Simulation summary

DFT-HSE06 gives the (100) surface of Mg2Sn5 (P4/mbm) (15.6 Å film) an electronic density of states near the Fermi level (within about 0.2 eV) of 0.371 states/eV per atom.